DFT results

Within r2SCAN+rVV10, R-3m B13C2(01-12) on Fdd2 Ag2O3(010) is found to have a shortest distance across of 1.24 Å and an interface dipole of -0.930 eV.

Fe2B(101)/La2O2Se(01-11) was studied in r2SCAN+rVV10, where its shortest distance across equals 1.91 Å and its interface dipole equals 1.12 eV.

Within r2SCAN+rVV10, Ti2AlN(0001)/CrSi2(10-10) is found to have a shortest distance across of 2.31 Å.

Within r2SCAN+rVV10, Ge2As2Te5(0001)/rhombohedral Al2O3(0001) is found to have a work of separation of 0.491 J/m², a shortest distance across of 2.92 Å and an interface dipole of -0.946 eV.

Within r2SCAN+rVV10, NiAl(110) on N-ended Ta2N(11−21) (ε-Fe2N structure) is found to have a work of separation of 2.53 J/m², a work of adhesion (at most twice the metal's surface energy) of 2.53 J/m², a contact angle of 74.5 degrees and a spacing of 1.37 Å.

Within r2SCAN+rVV10, TaB(010)/Ca3SiO(001) is found to have a shortest distance across of 2.71 Å and an interface dipole of 2.47 eV.

a film of SrMg2As2(0001) on GaAs(110) was studied in r2SCAN+rVV10 with HSE06 band edges, where its valence offset (film less substrate) equals -0.565 eV and its conduction offset (film less substrate) equals -0.0123 eV.

Ni9Si2Sn (No. 123) was studied in r2SCAN, where its shear modulus equals 103 GPa and its Young's modulus equals 267 GPa.

R-3m YOF(0001) on P-3m1 Pd3P2S8(0001) was studied in r2SCAN+rVV10 with HSE06 band edges, where its valence offset (film less substrate) equals -0.233 eV and its conduction offset (film less substrate) equals 3.90 eV.

Within r2SCAN+rVV10 with HSE06 band edges, monolayer SnSe stacked on monolayer MoS2 (remark: this method failed a lab check: barrier for holes) is found to have a hole barrier from the lower sheet into the upper of -1.37 eV.

Within r2SCAN+rVV10 with HSE06 band edges, a film of rhombohedral Ga2O3(10-11) on GeSe(100) is found to have a valence offset (film less substrate) of -3.69 eV and a conduction offset (film less substrate) of -0.392 eV.

Within r2SCAN+rVV10, Pa-3 RuTe2(100) on I-4 ZnIn2Te4(100) is found to have a work of separation of 0.678 J/m², a shortest distance across of 2.56 Å and an interface dipole of -0.510 eV.

Within r2SCAN+rVV10 with HSE06 band edges, I4/mcm CuAl2(110) on F-43m AlAs(110) (remark: this method failed a lab check: a barrier's change between two metals on one substrate) is found to have an electron barrier of 0.851 eV and a hole barrier of 1.13 eV.

Within r2SCAN+rVV10, P-3m1 Ho2O2Se(0001) on I4/mmm Ca4As2O(001) is found to have a work of separation of 0.856 J/m², a shortest distance across of 2.28 Å and an interface dipole of 0.0732 eV.

RuO2(100)/Mg2NF(001) was studied in r2SCAN+rVV10 (remark: this method failed a lab check: work of separation), where its work of separation equals 0.899 J/m².

F-43m ScPtSb(100) on I-43m Ca4Al6O13(100) was studied in r2SCAN+rVV10 with HSE06 band edges, where its valence offset (film less substrate) equals 4.82 eV and its conduction offset (film less substrate) equals -0.00299 eV.

Within r2SCAN+rVV10 with HSE06 band edges, a film of SrMg2As2(0001) on ScAl3N4(010) [wurtzite (11-20)] is found to have a valence offset (film less substrate) of 1.84 eV and a conduction offset (film less substrate) of -1.34 eV.

Within r2SCAN+rVV10 with HSE06 band edges, a film of SrCaGe(001) on rhombohedral Al2O3(0001) is found to have a valence offset (film less substrate) of 6.23 eV and a conduction offset (film less substrate) of -1.11 eV.

P-62m TaN(10-11) on F-43m BeS(100), fit 2 was studied in r2SCAN+rVV10 (remark: this method failed a lab check: work of separation), where its work of separation equals 1.56 J/m².

Within r2SCAN+rVV10, MgF2(110)/Al5C3N(0001) is found to have a work of separation of 0.562 J/m², a shortest distance across of 2.01 Å and an interface dipole of -0.295 eV.

the single-layer GaSe/Ru(0001) interface was studied in r2SCAN+rVV10, where its unrelaxed work of separation equals 1.18 J/m², its spacing equals 2.35 Å, its work function of the contact equals 5.07 eV and its change of vacuum level on adding the sheet equals -0.818 eV.

Pna21 CdP2(100) on I-4 Cu2ZnSnS4(100) was studied in r2SCAN+rVV10, where its work of separation equals 0.742 J/m², its shortest distance across equals 2.14 Å and its interface dipole equals -0.669 eV.

Within r2SCAN+rVV10, TiSi(001)/Ge4As2Te7(0001) is found to have a shortest distance across of 2.71 Å and an interface dipole of -0.376 eV.

a film of BaTe2(100) on hexagonal MoTe2(0001) was studied in r2SCAN+rVV10 with HSE06 band edges, where its valence offset (film less substrate) equals 0.751 eV and its conduction offset (film less substrate) equals 0.622 eV.